Calculated properties

We ran DFT (r2SCAN) on the (010) face of Ba1 Ge1 Ru1 (Cmcm) and found that its surface energy is 0.1 J m-2. We ran DFT-PBE on the (11-21) face of AlB2-type YbB2 and found that its surface energy is 1.8 J m-2. When the (100) face of Ba1 H4 O4 Pb1 (P2) is calculated with r2SCAN+rVV10 (remark: perhaps lowered by a distortion), the surface energy is 0.2 J m-2. We ran DFT-PBE on the (110) surface of YScPd2 (Fm-3m) and found that its surface energy is 1.0 J m-2. We ran r2SCAN+rVV10 on the (100) face of Fe1 Te2 (Pa-3) (same orientation, cut at a different position) and found that its surface energy is 0.6 J m-2. When the (103) face of Au1 Ba1 Sn3 (I4mm) is calculated with DFT-PBE, the surface energy is 0.5 J m-2. We ran r2SCAN+rVV10 on the (001) face of Ba2 Cl2 O2 Pd1 (I4/mmm) and found that its surface energy is 0.3 J m-2. We ran DFT (r2SCAN) on the (001) face of Cs1 Ge2 Ir2 (I4/mmm) and found that its surface energy is 0.3 J m-2. We ran DFT-PBE on the (021) face of N2 Nb1 Y1 (Cm) and found that its surface energy is 1.8 J m-2. When the (10-11) face of Ba2 Sb1 (P6_3/mmc) is calculated with r2SCAN+rVV10 (remark: perhaps lowered by a distortion), the surface energy is 0.5 J m-2. We ran DFT-PBE on the (111) face of Cu3Au-type Pt3Pb and found that its surface energy is 0.9 J m-2. We ran DFT-PBE on the (110) face of Ta1 Tc1 (Pm-3m) and found that its surface energy is 3.0 J m-2. We ran DFT (r2SCAN) on the (001) surface of V2Au6AlC (P2/m) and found that its surface energy is 0.9 J m-2. When the (111) surface of MoH2 (Fm-3m) is calculated with r2SCAN+rVV10, the surface energy is 1.4 J m-2. We ran r2SCAN+rVV10 on the (110) face of orthorhombic FeS2 (spin-paired calculation) (remark: may be polar) and found that its surface energy is 1.7 J m-2. When the (110) face of Heusler LuCu2In is calculated with DFT (r2SCAN), the surface energy is 1.4 J m-2.